DFT results

[r2SCAN meta-GGA] NbEu2Li3N4 in C2/c: enthalpy of formation = -1.0 eV/atom
[GW (G0W0 from HSE06)] Sb2AsSe2 in C2/m: computed electronic band gap = 0.4 eV
[r2SCAN meta-GGA] SnGa3Ag4Ba2 in P-4m2: plasma frequency = 4.06 eV, Fermi-surface rms average of vF = 5.16 ×10⁵ m/s, ρ·λ = 17.3 ×10⁻¹⁶ Ω m², ħω_p,min = 1.93 eV, largest principal value of ωp = 4.78 eV, resistivity–mean free path product along the best axis = 12.6 ×10⁻¹⁶ Ω m²
[r²SCAN+rVV10] C6H14ClEuN10O7 in P-1: hull distance = 187 meV per atom, atomization energy per atom = 4.48 eV/atom, ρ = 2.27 g/cm³
[r2SCAN meta-GGA] SrMoON2 in P1: mean atoms-in-molecules (AIM) basin volume for Sr = 15.8 Å^3, mean atoms-in-molecules (AIM) basin volume for Mo = 9.7 Å^3, mean atoms-in-molecules (AIM) basin volume for O = 12.8 Å^3, mean atoms-in-molecules (AIM) basin volume for N = 13.5 Å^3
[HSE06 with spin–orbit coupling] SnHgAg2Se4 in Pmn21: hole effective mass along the heaviest direction = 1.3 mₑ, mdh* = 0.53 mₑ, effective density of states at the valence band edge at 300 K = 9.6e+18 per cm³
[r²SCAN+U+rVV10] VSn2CsBr8 in P-1: Curie-Weiss temperature θCW = 0.65 K
[r²SCAN+rVV10] Cd4HgPo5 in R3m: 5d orbital population per Hg atom (occupied states) = 10, normalized first moment of the occupied Hg 5d projected density of states about EF = -6.90 eV, 4d orbital population per Cd atom (occupied states) = 10, normalized first moment of the occupied Cd 4d projected density of states about EF = -8.66 eV, 6p orbital population per Po atom (occupied states) = 4.9, normalized first moment of the occupied Po 6p projected density of states about EF = -2.10 eV